Simulation summary

formula, system, functional, remark, result
O vacancy close to the Si(001)/HfO₂ interface, "2.7 Å into the amorphous HfO2 from interface 1, the upper (001) face of Si against HfO2, total charge +1, reaction: H in the O vacancy → the vacancy + H on a nearby anion", r2SCAN, one path at one site in one model; only H's modes are counted; not checked against measurements, zero-point correction to the forward barrier (with hydrogen) -0.026 eV; zero-point correction to the forward barrier (with deuterium) -0.019 eV; zero-point correction to the reverse barrier (with hydrogen) -0.140 eV; zero-point correction to the reverse barrier (with deuterium) -0.099 eV; zero-point correction to the reaction energy (with hydrogen) 0.113 eV; zero-point correction to the reaction energy (with deuterium) 0.080 eV
"near-interface Si dangling bond with Si-Ge, Si-O and Si-Si back bonds in the stack of SiO₂ on Si₀.₅Ge₀.₅(001) biaxially strained to match Si", "0.7 Å into the Si0.5Ge0.5 from interface 2, total charge 0, reaction: Si-H → H in one of that atom's back bonds", r2SCAN, "one path at one site in one model; only H's modes are counted, with one too many at the saddle; the same calculation in HSE06 missed its lab check", zero-point correction to the forward barrier (with hydrogen) -0.049 eV; zero-point correction to the forward barrier (with deuterium) -0.034 eV; zero-point correction to the reverse barrier (with hydrogen) -0.014 eV; zero-point correction to the reverse barrier (with deuterium) -0.010 eV; zero-point correction to the reaction energy (with hydrogen) -0.035 eV; zero-point correction to the reaction energy (with deuterium) -0.025 eV
Ga dangling bond with two As and one O back-bond near the Al₂O₃/cation-terminated In₀.₅Ga₀.₅As(001) interface, "0.5 Å into the In0.5Ga0.5As from interface 1, the upper cation-terminated (001) face of In0.5Ga0.5As against Al2O3, total charge 0, reaction: among the atoms of Ga• + NH3, a step that breaks N-H and forms Ga-H and Al-O", r2SCAN, "one path at one site in one model; a more direct path may be much lower; the products have a lower arrangement; only H's modes are counted, with one too many at the saddle; not checked against measurements", zero-point correction to the forward barrier (with hydrogen) -0.203 eV; zero-point correction to the forward barrier (with deuterium) -0.143 eV; zero-point correction to the reverse barrier (with hydrogen) -0.059 eV; zero-point correction to the reverse barrier (with deuterium) -0.041 eV; zero-point correction to the reaction energy (with hydrogen) -0.144 eV; zero-point correction to the reaction energy (with deuterium) -0.102 eV
"near-interface V_O, amorphous HfO₂ on 1L MoS₂", "2.1 Å into the amorphous HfO2 from interface 1, total charge +1, reaction: H in the O vacancy → the vacancy + H on a nearby anion", r2SCAN+rVV10, one path at one site in one model; may include a change elsewhere in the stack; only H's modes are counted; not checked against measurements, zero-point correction to the forward barrier (with hydrogen) -0.064 eV; zero-point correction to the forward barrier (with deuterium) -0.046 eV; zero-point correction to the reverse barrier (with hydrogen) -0.167 eV; zero-point correction to the reverse barrier (with deuterium) -0.118 eV; zero-point correction to the reaction energy (with hydrogen) 0.103 eV; zero-point correction to the reaction energy (with deuterium) 0.073 eV
reaction Ru(PhEt)(chd)* + O* → Ru(cyclo[C(CH2CH2)CHCHCHCHCH])(chd)* + OH* on Ru(10-15), "PhEt: ethylbenzene, chd: 1,3-cyclohexadiene", rev-vdW-DF2, -, zero-point correction to the forward barrier -0.16 eV
O vacancy close to the GaN(0001)/Al₂O₃ interface, "1.1 Å into the amorphous Al2O3 from interface 1, the Ga face, (0001), of GaN against Al2O3, total charge +2, reaction: H in the O vacancy + H on a nearby anion → the vacancy + H2", r2SCAN, one path at one site in one model; only H's modes are counted; not checked against measurements, zero-point correction to the forward barrier (with hydrogen) -0.112 eV; zero-point correction to the forward barrier (with deuterium) -0.079 eV; zero-point correction to the reverse barrier (with hydrogen) 0.025 eV; zero-point correction to the reverse barrier (with deuterium) 0.017 eV; zero-point correction to the reaction energy (with hydrogen) -0.137 eV; zero-point correction to the reaction energy (with deuterium) -0.097 eV
N vacancy near the interface of Al₀.₂₅Ga₀.₇₅N strained in-plane to the GaN(0001) lattice, "6.2 Å into the GaN from interface 2, the N face, (000-1), of GaN against Al0.25Ga0.75N, total charge +2, reaction: H in the N vacancy → the vacancy + H on a nearby anion", r2SCAN, one path at one site in one model; the products have a lower arrangement; only H's modes are counted; not checked against measurements, zero-point correction to the forward barrier (with hydrogen) 0.009 eV; zero-point correction to the forward barrier (with deuterium) 0.007 eV; zero-point correction to the reverse barrier (with hydrogen) -0.157 eV; zero-point correction to the reverse barrier (with deuterium) -0.111 eV; zero-point correction to the reaction energy (with hydrogen) 0.166 eV; zero-point correction to the reaction energy (with deuterium) 0.118 eV
a Ge dangling bond (backed by two Ge and one O) near the interface of Al2O3 on Ge(001), "0.3 Å into the Ge from interface 2, the lower (001) face of Ge against Al2O3, total charge 0, reaction: Ge-H + H′2 → Ge-H′ + HH′", r2SCAN, "one path at one site in one model; more than one step, with one saddle converged; only H's modes are counted; not checked against measurements", zero-point correction to the forward barrier (with hydrogen) -0.049 eV; zero-point correction to the forward barrier (with deuterium) -0.035 eV; zero-point correction to the reverse barrier (with hydrogen) -0.048 eV; zero-point correction to the reverse barrier (with deuterium) -0.034 eV; zero-point correction to the reaction energy (with hydrogen) -0.001 eV; zero-point correction to the reaction energy (with deuterium) -0.001 eV
O-vacancy defect near the interface of an amorphous Al₂O₃ film on amorphous InGa₃Zn₂O₈, "2.3 Å into the amorphous InGa3Zn2O8 from interface 2, total charge 0, reaction: the O vacancy + H2 → 2 H on its cations", r2SCAN, "one path at one site in one model; only one step of a longer route, starting from an intermediate; only H's modes are counted; not checked against measurements", zero-point correction to the forward barrier (with hydrogen) -0.063 eV; zero-point correction to the forward barrier (with deuterium) -0.044 eV; zero-point correction to the reverse barrier (with hydrogen) -0.009 eV; zero-point correction to the reverse barrier (with deuterium) -0.007 eV; zero-point correction to the reaction energy (with hydrogen) -0.053 eV; zero-point correction to the reaction energy (with deuterium) -0.038 eV